Calculated properties

wurtzite CdSe (P63mc) with Br on 1.39% of the Se sites (2.4×10²⁰ cm⁻³), periodic array of neutral dopants, at the undoped r2SCAN+rVV10 lattice, no spin-orbit coupling / TASK on r2SCAN geometries (remark: not checked against measurements) / number of free electrons per dopant 1
HfS2 (P-3m1) with Cl replacing 5.56% of the S atoms, i.e. 1.7×10²¹ Cl atoms per cm³, ordered uncharged dopants in a bulk layered crystal, r2SCAN+rVV10-optimized lattice of the undoped material, spin-orbit effects ignored / LAK on r2SCAN+rVV10 geometries (remark: not checked against measurements) / number of free electrons per dopant 1
In2O3 (Ia-3) with I on 2.08% of the O sites (9.5×10²⁰ cm⁻³), periodic array of neutral dopants, at the undoped r2SCAN lattice, no spin-orbit coupling / TASK on r2SCAN geometries (remark: not checked against measurements) / number of free electrons per dopant 1
SrTiO3 in the cubic Pm-3m structure with 12.5% of the Ti atoms replaced by Nb (2.1×10²¹ cm⁻³), regularly spaced neutral dopants, constrained to the pristine r2SCAN cell, no SO coupling / TASK on r2SCAN geometries (remark: not checked against measurements; forms that distort the whole host were lower) / number of free electrons per dopant 1
In2O3 (Ia-3) doped on In sites at an atomic ratio Se/(Se + In) = 6.25% (1.9×10²¹ cm⁻³), ordered neutral dopants, site CN = 6 (O neighbors), undoped-host lattice (r2SCAN), site sym. 1, w/o SOC / TASK on r2SCAN geometries (remark: not checked against measurements; another form is close in energy, and other methods may prefer it; one dopant per cell can't show mixed charge states) / number of free electrons per dopant 1
BP (F-43m) with a substitutional sulfur concentration of 2.7×10²¹ cm⁻³ (6.25% of the phosphorus sublattice), regularly spaced neutral dopants, constrained to the pristine r2SCAN cell, no SO coupling / r2SCAN (remark: not checked against measurements) / number of free electrons per dopant 1
GaSb (space group F-43m) doped with 5.5×10²⁰ cm⁻³ Si occupying 3.12% of the Ga sublattice, periodically repeated neutral impurity, at the pure host's r2SCAN+rVV10 lattice constants, SOC not included / TASK on r2SCAN geometries (remark: not checked against measurements) / number of free electrons per dopant 1
AlSb (F-43m) with Te on 6.25% of the Sb sites (1.1×10²¹ cm⁻³), periodic array of neutral dopants, at the undoped r2SCAN+rVV10 lattice, no spin-orbit coupling / LAK on r2SCAN geometries (remark: not checked against measurements) / number of free electrons per dopant 1
Pmc2₁ MgZnO2 with an Ce-for-Mg substitution level of 3.12% (6.6×10²⁰ cm⁻³), ordered alloy phase, periodic dopants in the neutral charge state, undoped r2SCAN lattice vectors, spin-orbit effects omitted / TASK on r2SCAN geometries (remark: not checked against measurements; one dopant per cell can't show mixed charge states) / number of free electrons per dopant 1
MgZnO2 (Pmc21) with 3.12% of the O sites occupied by F (1.3×10²¹ cm⁻³), ordered alloy, periodic array of neutral dopants, site beside 2 Mg and 2 Zn, at the undoped r2SCAN lattice, site symmetry m, no spin-orbit coupling / HSE06 on r2SCAN geometries (remark: not checked against measurements; another form is close in energy, and other methods may prefer it) / number of free electrons per dopant 1
In2O3 (Ia-3) with P on 3.12% of the In sites (9.5×10²⁰ cm⁻³), periodic array of neutral dopants, site beside 6 O, at the undoped r2SCAN lattice, site symmetry 2, no spin-orbit coupling / LAK on r2SCAN geometries (remark: not checked against measurements) / number of free electrons per dopant 2
ZnTe (space group F-43m) doped with 2.8×10²⁰ cm⁻³ Br occupying 1.56% of the Te sublattice, periodically repeated neutral impurity, at the pure host's r2SCAN+rVV10 lattice constants, SOC not included / LAK on r2SCAN geometries (remark: not checked against measurements) / number of free electrons per dopant 1
Mo-doped ZnO (P63mc, 6.25% of Zn sites substituted, 2.6×10²¹ cm⁻³), periodic array of neutral dopants, undoped r2SCAN lattice, site symmetry m, no SOC / r2SCAN (remark: not checked against measurements; another form is close in energy, and other methods may prefer it; one dopant per cell can't show mixed charge states) / number of free electrons per dopant 1
InAlP2 (P-4m2) with Te on 3.12% of the P sites (6.8×10²⁰ cm⁻³), ordered alloy, periodic array of neutral dopants, at the undoped r2SCAN lattice, no spin-orbit coupling / TASK on r2SCAN geometries (remark: not checked against measurements) / number of free electrons per dopant 1
hexagonal ZnO (P63mc) in which Br substitutes for 1.39% of the O (dopant concentration 5.9×10²⁰ cm⁻³), regularly spaced neutral dopants, constrained to the pristine r2SCAN cell, no SO coupling / TASK on r2SCAN geometries (remark: not checked against measurements) / number of free electrons per dopant 1
Si_In-substituted γ-InSe (R3m) at an Si fraction of 2% on the In site, 3.4×10²⁰ cm⁻³, bulk layered, fixed cell of the undoped crystal (r2SCAN+rVV10), periodic neutral dopants, lower-half site (along z) with 3 Se and 1 In nearest neighbors, 3m site, SOC excluded / LAK on r2SCAN+rVV10 geometries (remark: not checked against measurements; another form is close in energy, and other methods may prefer it) / number of free electrons per dopant 1
Pmc2₁ MgZnO2 with an W-for-Mg substitution level of 3.12% (6.6×10²⁰ cm⁻³), ordered alloy host, neutral periodic dopants, undoped r2SCAN lattice kept, Wyckoff site symmetry m, no SOC / r2SCAN (remark: not checked against measurements; another form is close in energy, and other methods may prefer it; one dopant per cell can't show mixed charge states) / number of free electrons per dopant 1